At the r²SCAN+rVV10 level, Hg3OCl [P-1] shows a computed band gap of 1.06 eV.
At the r²SCAN with independent particles and HSE06's gap level, R-Nb2O5 [C2/m] shows an electronic contribution to the relative permittivity at the independent-particle level of 4.49, an Abbe value of 25.1, a polarization anisotropy of the absorption onset of 0.27 eV and an absorption coefficient at 589 nm of 0.00 per μm.
According to r²SCAN+rVV10, Tl5Se2Cl [I4/mcm] has a ΔE_f of -0.63 eV atom⁻¹. Measurements on Tl5Se2Cl (phase not stated) find a formation enthalpy of -0.5462 eV/atom (298 K, EMF).
According to DFT-PBEsol, LiNi2Be [Fm-3m] has a net magnetic moment μ of 0.00 μB/atom.
According to DFT-r2SCAN, ScRuB4 [Cmmm] has a net magnetic moment μ of 0.00 μB/atom.
At the DFT-r2SCAN level, MgBCH [P2/m] shows a ΔE_f of -0.23 eV atom⁻¹.
At the DFT-PBEsol level, Rh2ZnH2 [Imm2] shows a ΔE_f of -0.17 eV atom⁻¹.
At the DFT-r2SCAN level, LaInSn2 [P4/mmm] shows a ΔE_f of -0.59 eV atom⁻¹.
At the DFT-r2SCAN level, LiBiTe2 [Fdd2] shows a computed band gap of 0.81 eV.
At the DFT-PBE level, ordered Ba0.5Sr0.5Cd [Fm-3m] (wavelength: 633, thickness: 10) shows a chroma √(a*² + b*²) of 16, a fraction of incident solar radiation absorbed by a flat surface of 34 %, a visible light transmittance of a film 10 nm thick of 41 %, a hyperbolic bandwidth of 0.00 eV and a variation of reflectance R with polarisation at 633 nm of 0 points.
At the a learned potential, harmonic, on a structure that the potential relaxed and DFT didn't level, Na5Li4Cu14 [P4/mmm] (element: Na) shows a lowest Γ-point optical phonon frequency from a machine-learned potential (negative if imaginary) of 7 cm^-1, a MLIP highest zone-center phonon frequency without the non-analytical correction of 449 cm^-1, a minimum phonon frequency over cell-doubling q-points with a machine-learned interatomic potential (negative values denote imaginary frequencies) of -4 cm^-1 and a highest phonon frequency from a machine-learned interatomic potential of 449 cm^-1.
At the vdW-DF-cx level, SbAs [Pnma] shows a net magnetic moment μ of 0.00 μB/atom.